Computed values

the cleavage of the Si–F bond in Si(SiH₃)₃–F (a cluster model of halogen-etched silicon) by H₃PO₄ in aqueous solution (3 further explicit waters, etchant at 1 mol/L, associative path) was studied in ωB97M-V/C-PCM//B3LYP-D4 (remark: this method missed its lab check; in ωB97M-V/SMD it lies below a neighboring minimum, so is no barrier from that side), where its G(TS1) − G(separated reactants) for Si–O bond formation with H transfer at 25 °C equals 43.2 kJ mol⁻¹.

Within r2SCAN-D4/SMD//B3LYP-D4, the aqueous cleavage of the Ge-H bond of Ge(SiH3)2F-H (a cluster model of SiGe) by water (3 further explicit waters, in pure water, associative path) (remark: this method missed its lab check; no saddle was found, so a constrained structure stands in for it) is found to have a Gibbs energy of activation Δ‡G for TS1 measured from the isolated reactants (formation of the Ge-O bond, 25 °C) of 25.7 kJ mol⁻¹.

Within r2SCAN-D4/SMD//B3LYP-D4, HF attack on a SiH₂(GeH₃)-GeH₃ cluster representing SiGe with Si–Ge bond rupture in aqueous medium (3 further explicit waters, etchant at 1 mol/L, associative path) (remark: this method missed its lab check; in ωB97M-V/SMD it lies below a neighboring minimum, so is no barrier from that side) is found to have a free energy of activation from the separated reactants to the first transition state at 25 °C (Si–F bond formation with 2 hydrogen transfers) of 67.1 kJ mol⁻¹ and a Gibbs free energy of TS3 (H transfer) relative to the separated reactants at 25 °C of 83.2 kJ mol⁻¹.

the oxidation of the Si–H bond in SiF₃-H by HO₂⁻ in water (3 further explicit waters, etchant at 1 mol/L, multistep oxidation) was studied in ωB97M-V/SMD//B3LYP-D4 (remark: this method missed its lab check; no saddle was found, so a constrained structure stands in for it; in ωB97M-V/SMD it lies below a neighboring minimum, so is no barrier from that side), where its Gibbs energy of activation Δ‡G for TS1 measured from the isolated reactants (formation of the Si-O bond, 25 °C) equals 12.7 kJ mol⁻¹.

Within r2SCAN-D4/SMD//B3LYP-D4, the aqueous cleavage of the Si-Si bond of Si(OH)-Si across the dimer of a nine-atom cage cut from Si(100) and capped with H (a cluster model of silicon) by HF (3 further explicit waters, etchant at 1 mol/L, associative path) (remark: this method missed its lab check; in ωB97M-V/SMD it lies below a neighboring minimum, so is no barrier from that side) is found to have a free energy of activation from the separated reactants to the first transition state at 25 °C (Si–F bond formation with 2 hydrogen transfers) of 44.1 kJ mol⁻¹.

the aqueous cleavage of the Si-O bond of Si(OSiH3)2(SiH3)-OSiH3 (a cluster model of silicon's native oxide) by F⁻ (3 further explicit waters, etchant at 1 mol/L, associative path) was studied in ωB97M-V/C-PCM//B3LYP-D4 (remark: this method missed its lab check; in ωB97M-V/SMD it lies below a neighboring minimum, so is no barrier from that side), where its Gibbs energy of activation Δ‡G for TS1 measured from the isolated reactants (formation of the Si-F bond, 25 °C) equals 35.1 kJ mol⁻¹.

Within DLPNO-CCSD(T)/CBS//B3LYP-D4 plus ωB97M-V/SMD solvation, the breaking of the silicon-silicon bond in Si(OH)F₂-SiH₃ (a molecular model of silicon) by the F⁻ ion in water (3 further explicit waters, etchant at 1 mol/L, associative path) (remark: this method missed its lab check; in ωB97M-V/SMD it lies below a neighboring minimum, so is no barrier from that side) is found to have a Gibbs energy of activation Δ‡G for TS1 measured from the isolated reactants (formation of the Si-F bond, 25 °C) of 17.5 kJ mol⁻¹.

Within ωB97M-V/C-PCM//B3LYP-D4, the aqueous cleavage of the Si-Sb bond of SiH2(OH)-SbH2 (a cluster model of antimony-doped silicon) by HF2⁻ (3 further explicit waters, etchant at 1 mol/L, associative path) (remark: this method missed its lab check; the vibrations don't confirm a saddle) is found to have a Gibbs energy of activation Δ‡G for TS1 measured from the isolated reactants (formation of the Si-F bond, 25 °C) of 47.3 kJ mol⁻¹.